First-principles data

formula, symmetry, system, theory, remark, result
tetragonal Li2LaTa2O7, "I4/mmm, #139", r2SCAN structure, DFT-r2SCAN, -, ballistic conductance per area (across the (001) plane) 0.00872 ×10¹⁵ S/m²; ballistic conductance per area (across the (100) plane) 0.235 ×10¹⁵ S/m²; ballistic conductance per area (across the (110) plane) 0.247 ×10¹⁵ S/m²; ballistic conductance per area (across the (101) plane) 0.230 ×10¹⁵ S/m²; ballistic conductance per area (across the (111) plane) 0.244 ×10¹⁵ S/m²
hexagonal ZrCuGa, "P6_3/mmc, #194", -, LAK, not checked against measurements; the lattice has imaginary phonons at 295 K in one or more functionals, ballistic conductance per area (across the (0001) plane) 0.709 ×10¹⁵ S/m²; ballistic conductance per area (across the (10-10) plane) 0.624 ×10¹⁵ S/m²; ballistic conductance per area (across the (11-20) plane) 0.644 ×10¹⁵ S/m²; ballistic conductance per area (across the (10-11) plane) 0.696 ×10¹⁵ S/m²; ballistic conductance per area (mean over all planes) 0.698 ×10¹⁵ S/m²
orthorhombic Pt3Sb2, "Ibam, #72", "r2SCAN structure, axes c < a < b", r2SCAN + SOC, -, ballistic conductance per area (across the (111) plane) 0.296 ×10¹⁵ S/m²
orthorhombic ReCoB, "Pnma, #62", "r2SCAN structure, axes b < a < c", DFT-PBEsol, -, ballistic conductance per area (across the (111) plane) 0.662 ×10¹⁵ S/m²
cubic ScPd, "Pm-3m, #221", r2SCAN structure, DFT-r2SCAN, -, ballistic conductance per area (across the (001) plane) 0.845 ×10¹⁵ S/m²; ballistic conductance per area (across the (110) plane) 0.961 ×10¹⁵ S/m²; ballistic conductance per area (across the (111) plane) 1.02 ×10¹⁵ S/m²
orthorhombic ZrMoSi, "Pnma, #62", "r2SCAN structure, axes b < a < c", LAK, -, ballistic conductance per area (across the (001) plane) 0.339 ×10¹⁵ S/m²; ballistic conductance per area (across the (100) plane) 0.376 ×10¹⁵ S/m²; ballistic conductance per area (across the (010) plane) 0.289 ×10¹⁵ S/m²; ballistic conductance per area (across the (110) plane) 0.302 ×10¹⁵ S/m²; ballistic conductance per area (across the (101) plane) 0.358 ×10¹⁵ S/m²; ballistic conductance per area (across the (011) plane) 0.290 ×10¹⁵ S/m²
LaCoAl4, Pmma, "r2SCAN structure, axes b < c < a", DFT-PBEsol, -, ballistic conductance per area (across the (001) plane) 0.137 ×10¹⁵ S/m²; ballistic conductance per area (across the (100) plane) 0.127 ×10¹⁵ S/m²; ballistic conductance per area (across the (010) plane) 0.107 ×10¹⁵ S/m²; ballistic conductance per area (across the (110) plane) 0.119 ×10¹⁵ S/m²; ballistic conductance per area (across the (101) plane) 0.142 ×10¹⁵ S/m²; ballistic conductance per area (across the (011) plane) 0.121 ×10¹⁵ S/m²
tetragonal CaGaN, "P4/nmm, #129", r2SCAN structure, DFT-PBEsol, -, ballistic conductance per area (across the (001) plane) 0.153 ×10¹⁵ S/m²; ballistic conductance per area (across the (100) plane) 0.345 ×10¹⁵ S/m²; ballistic conductance per area (across the (110) plane) 0.358 ×10¹⁵ S/m²; ballistic conductance per area (across the (101) plane) 0.315 ×10¹⁵ S/m²; ballistic conductance per area (across the (111) plane) 0.344 ×10¹⁵ S/m²
NaCu4S4, P-3m1, r2SCAN structure, DFT-HSE06, -, ballistic conductance per area (across the (0001) plane) 0.0239 ×10¹⁵ S/m²; ballistic conductance per area (across the (10-10) plane) 0.339 ×10¹⁵ S/m²; ballistic conductance per area (across the (11-20) plane) 0.340 ×10¹⁵ S/m²; ballistic conductance per area (across the (10-11) plane) 0.328 ×10¹⁵ S/m²
L12 zirconium trialuminide, "Pm-3m, #221", -, DFT-PBEsol, not checked against measurements, ballistic conductance per area (across the (001) plane) 0.791 ×10¹⁵ S/m²; ballistic conductance per area (across the (110) plane) 0.788 ×10¹⁵ S/m²; ballistic conductance per area (across the (111) plane) 0.782 ×10¹⁵ S/m²; ballistic conductance per area (mean over all planes) 0.791 ×10¹⁵ S/m²
tetragonal Pd5TlSe, "P4/mmm, #123", r2SCAN structure, DFT-HSE06, -, ballistic conductance per area (across the (001) plane) 0.312 ×10¹⁵ S/m²; ballistic conductance per area (across the (100) plane) 0.327 ×10¹⁵ S/m²; ballistic conductance per area (across the (110) plane) 0.371 ×10¹⁵ S/m²; ballistic conductance per area (across the (101) plane) 0.352 ×10¹⁵ S/m²; ballistic conductance per area (across the (111) plane) 0.377 ×10¹⁵ S/m²
orthorhombic Li2In, "Cmcm, #63", "r2SCAN structure, axes c < a < b", LAK, -, ballistic conductance per area (across the (111) plane) 0.507 ×10¹⁵ S/m²
Ca5Pt3, I4/mcm, r2SCAN structure, DFT-PBEsol, -, ballistic conductance per area (across the (001) plane) 0.252 ×10¹⁵ S/m²; ballistic conductance per area (across the (100) plane) 0.205 ×10¹⁵ S/m²; ballistic conductance per area (across the (110) plane) 0.207 ×10¹⁵ S/m²; ballistic conductance per area (across the (101) plane) 0.239 ×10¹⁵ S/m²; ballistic conductance per area (across the (111) plane) 0.231 ×10¹⁵ S/m²
hexagonal Laves phase ScOs2, -, -, LAK, not checked against measurements, ballistic conductance per area (across the (0001) plane) 0.930 ×10¹⁵ S/m²; ballistic conductance per area (across the (10-10) plane) 0.466 ×10¹⁵ S/m²; ballistic conductance per area (across the (11-20) plane) 0.475 ×10¹⁵ S/m²; ballistic conductance per area (across the (10-11) plane) 0.660 ×10¹⁵ S/m²; ballistic conductance per area (mean over all planes) 0.686 ×10¹⁵ S/m²
tetragonal Zr2Ag, "I4/mmm, #139", r2SCAN structure, r2SCAN + SOC, -, ballistic conductance per area (across the (001) plane) 0.450 ×10¹⁵ S/m²; ballistic conductance per area (across the (100) plane) 0.439 ×10¹⁵ S/m²; ballistic conductance per area (across the (110) plane) 0.414 ×10¹⁵ S/m²; ballistic conductance per area (across the (101) plane) 0.435 ×10¹⁵ S/m²; ballistic conductance per area (across the (111) plane) 0.420 ×10¹⁵ S/m²
orthorhombic Ru3Al2B2, "Cmmm, #65", "r2SCAN structure, axes c < a < b", r2SCAN + SOC, -, ballistic conductance per area (across the (111) plane) 0.548 ×10¹⁵ S/m²
tetragonal AuTl2, "I4/mcm, #140", r2SCAN structure, r2SCAN + SOC, -, ballistic conductance per area (across the (001) plane) 0.384 ×10¹⁵ S/m²; ballistic conductance per area (across the (100) plane) 0.449 ×10¹⁵ S/m²; ballistic conductance per area (across the (110) plane) 0.454 ×10¹⁵ S/m²; ballistic conductance per area (across the (101) plane) 0.401 ×10¹⁵ S/m²; ballistic conductance per area (across the (111) plane) 0.417 ×10¹⁵ S/m²
orthorhombic LuZn3, "Pnma, #62", "r2SCAN structure, axes b < a < c", DFT-HSE06, -, ballistic conductance per area (across the (001) plane) 0.324 ×10¹⁵ S/m²; ballistic conductance per area (across the (100) plane) 0.461 ×10¹⁵ S/m²; ballistic conductance per area (across the (010) plane) 0.527 ×10¹⁵ S/m²; ballistic conductance per area (across the (110) plane) 0.518 ×10¹⁵ S/m²; ballistic conductance per area (across the (101) plane) 0.457 ×10¹⁵ S/m²; ballistic conductance per area (across the (011) plane) 0.508 ×10¹⁵ S/m²
orthorhombic Ru2Si, "Pnma, #62", "r2SCAN structure, axes b < a < c", DFT-PBEsol, -, ballistic conductance per area (across the (001) plane) 0.544 ×10¹⁵ S/m²; ballistic conductance per area (across the (100) plane) 0.511 ×10¹⁵ S/m²; ballistic conductance per area (across the (010) plane) 0.745 ×10¹⁵ S/m²; ballistic conductance per area (across the (110) plane) 0.654 ×10¹⁵ S/m²; ballistic conductance per area (across the (101) plane) 0.553 ×10¹⁵ S/m²; ballistic conductance per area (across the (011) plane) 0.689 ×10¹⁵ S/m²
hexagonal CaZnPb, "P6_3/mmc, #194", r2SCAN structure, DFT-PBEsol, -, ballistic conductance per area (across the (0001) plane) 0.0747 ×10¹⁵ S/m²; ballistic conductance per area (across the (10-10) plane) 0.129 ×10¹⁵ S/m²; ballistic conductance per area (across the (11-20) plane) 0.133 ×10¹⁵ S/m²; ballistic conductance per area (across the (10-11) plane) 0.127 ×10¹⁵ S/m²
tetragonal LaOs2Si2, "I4/mmm, #139", -, DFT-r2SCAN, not checked against measurements, ballistic conductance per area (across the (001) plane) 0.622 ×10¹⁵ S/m²; ballistic conductance per area (across the (100) plane) 0.376 ×10¹⁵ S/m²; ballistic conductance per area (across the (110) plane) 0.382 ×10¹⁵ S/m²; ballistic conductance per area (across the (101) plane) 0.425 ×10¹⁵ S/m²; ballistic conductance per area (across the (111) plane) 0.389 ×10¹⁵ S/m²; ballistic conductance per area (mean over all planes) 0.467 ×10¹⁵ S/m²
hexagonal Zr5Sn3S, "P6_3/mcm, #193", r2SCAN structure, DFT-HSE06, -, ballistic conductance per area (across the (0001) plane) 0.322 ×10¹⁵ S/m²; ballistic conductance per area (across the (10-10) plane) 0.183 ×10¹⁵ S/m²; ballistic conductance per area (across the (11-20) plane) 0.189 ×10¹⁵ S/m²; ballistic conductance per area (across the (10-11) plane) 0.286 ×10¹⁵ S/m²
δ-tantalum nitride, "Fm-3m, #225", -, DFT-r2SCAN, not checked against measurements; the lattice has imaginary phonons at 295 K in one or more functionals, ballistic conductance per area (across the (001) plane) 1.48 ×10¹⁵ S/m²; ballistic conductance per area (across the (110) plane) 1.65 ×10¹⁵ S/m²; ballistic conductance per area (across the (111) plane) 1.68 ×10¹⁵ S/m²; ballistic conductance per area (mean over all planes) 1.62 ×10¹⁵ S/m²
rock-salt ZrC, Fm-3m, r2SCAN structure, r2SCAN + SOC, -, ballistic conductance per area (across the (001) plane) 0.212 ×10¹⁵ S/m²; ballistic conductance per area (across the (110) plane) 0.222 ×10¹⁵ S/m²; ballistic conductance per area (across the (111) plane) 0.230 ×10¹⁵ S/m²